DFT results

According to HSE06-D3(BJ) on r²SCAN+rVV10 geometries, an antiparallel bilayer of HfS2 on ZrS2 midway between AbC AcB and AbC BaC stacking (sites lettered from the bottom, anions in capitals, strained to a common lattice) (remark: not checked against measurements) has an electrostatic potential step Δφ across the slab (vacuum above minus below) of 14.4 mV.
At the r²SCAN+rVV10 level, Pt(111)-supported Au6 cluster (unreacted with the surface) (remark: this method missed its lab check; a larger cell may hold a lower, longer shape; the program warned about an electronic state) shows an energy of the heaped or upright form less the flat-lying form of 0.41 eV.
At the DD-PBE0 on HSE06 geometries level, a vacancy of Mg in MgO (Fm-3m) (charge -1, spin 1/2, about C4v symmetry, nucleus: Mg with 6 O at 2.02 to 2.15 Å, 2.15 Å from the atom with the most spin, mean of 4 alike) (remark: HSE06, which gave the structure, may spread the hole too far) shows a magnesium-25 quadrupole coupling constant eQV_zz/h of 4.33 MHz and a N↑ − N↓ in the atom's Voronoi cell of -0.005 electrons.
At the PBEsol + harmonic transition-state theory on rescaled r²SCAN geometries and vibrations level, interstitial N diffusion in titanium trialuminide (I4/mmm) (in the fastest direction, within the (001) plane) (remark: not checked against measurements) shows a log10 of the diffusion coefficient in m²/s at 100 °C of -26.7, a log10 of the diffusion coefficient in m²/s at 400 °C of -17.5, a log10 of the diffusion coefficient in m²/s at 800 °C of -13.2, a diffusion E$_{a}$ (local Arrhenius slope, 400 °C) of 1.53 eV and a log₁₀[D₀/(m² s⁻¹)] at 400 °C of -6.0.
According to a mean-field microkinetic model on RPBE//rev-vdW-DF2 (worse than guessing on published processes), thermal ALD of WSi2 on Si-terminated tetragonal WSi2(112) from W(CH3)6, then SiH3Cl (doses: 10 Pa for 2 s then 100 Pa for 10 s, with 5 s purges) (remark: this model missed its lab check; growth from the precursor alone may be false; the model has no sink for the precursor's carbon, so any that stays limits growth; some by-products' volatility is assumed; saturation is unsure, as dense layers rebuild the surface; no growth of WSi2; that may be false, as this functional puts deposition too far uphill; not yet steady) has a net growth per cycle of silicon at a deposition temperature of 300 °C of 0.00 atoms/nm² and a net growth per cycle of tungsten at a deposition temperature of 300 °C of 0.00 atoms/nm².
At the RPBE on rescaled r²SCAN geometries level, the substitutional Cu-Cu pair on Al sites in aluminum (Fm$\bar{3}$m) (108-site supercell) (remark: the same calculation in r2SCAN missed its lab check on indium's pairs in Cu and Ag; takes r2SCAN's k-mesh correction, which is too large for this functional; may not be converged with the k-mesh) shows a binding energy of the lowest-energy configuration found (positive = attractive) of 0.067 eV.
According to r²SCAN+rVV10, free-standing wz-GaN(0001) (bulk space group P6_3mc, thickness of 6 cation layers) (bare) (remark: not checked against measurements; unsure, as the film's gap is nearly or fully closed in r2SCAN+rVV10; includes the effect of the field from its faces' net charge) has a slab energy in excess of the bulk crystal divided by the total area of both surfaces of 3.506 J/m^2 and an energy relative to bulk wurtzite (P63mc) of 640.7 meV per cation.
According to HSE06, a Ga atom (bonded to 6 O at 1.94 to 2.06 Å; 7.0 Å into the β-Ga2O3 from the interface) in a stack of a-SiO$_{2}$/($\bar{2}$01) β-Ga$_{2}$O$_{3}$ heterostructure (remark: one small model of the interface) has a ground-state Ga partial charge from intrinsic atomic orbitals of 1.12 e.